DFT results

Within PBE+D3, the (1 0 0) surface plane of BaSrBi (space group Imm2) (10.3 Å film) (remark: doubtful: it includes the strain energy of another functional's geometry) is found to have a surface energy of 0.48 J/m².
The (1 0 1) surface plane of W₂Ni (space group I4/mmm) (8.9 Å film) was studied in RPBE, where its surface energy equals 2.63 J/m².
The (11-20) surface plane of RuRh (space group R-3m) (8.1 Å film) was studied in DFT (PBE), where its surface energy equals 2.66 J/m².
Within DFT (PBEsol), the (1 0 0) surface plane of hafnium titanate (space group C2/m) (5.0 Å film) is found to have a surface energy of 1.11 J/m².
The (100) surface of Co6Pd (space group C2/m) (4.2 Å film) was studied in vdW-DF-C09 (remark: doubtful: it includes the strain energy of another functional's geometry), where its surface energy equals 2.99 J/m².
The (0001) surface plane of CoCu₂ (space group P-3m1) (19.0 Å film) was studied in PET-OMat-S (machine-learned potential), where its surface energy equals 1.50 J/m².
Within MACE-MPA-0 (machine-learned potential), the (0 0 1) surface plane of cubic sodium selenoantimonate (18.5 Å film) is found to have a surface energy of 0.20 J/m².
Within DFT (LDA), the (1 0 0) surface plane of FeNiB₂ (space group Pmn2₁) (6.1 Å film) (remark: doubtful: it includes the strain energy of another functional's geometry) is found to have a surface energy of 3.66 J/m².
Within EAM (force field), the (1 1 0) surface plane of CoPt₃Ni₂ (space group P4/mmm) (7.5 Å film) is found to have a surface energy of 2.50 J/m².
In the lab, CdO (Fm-3m) shows a mean surface energy of 0.5 J/m² (rough surface enthalpy from heat of dissolution of powder, heat of solution calorimetry). Within MACE-MPA-0 (machine-learned potential), the (1 1 0) surface plane of cadmium(II) oxide (space group Fm-3m) (8.3 Å film) is found to have a surface energy of 1.11 J/m².
The (11-20) surface plane of ScIn₂GaO₆ (space group P-6m2) (5.1 Å film) was studied in DFT (PBE), where its surface energy equals 1.12 J/m².
The (010) surface of Ge5Si3C2 (space group Cm) (3.7 Å film) was studied in DFT (PBE), where its surface energy equals 0.63 J/m².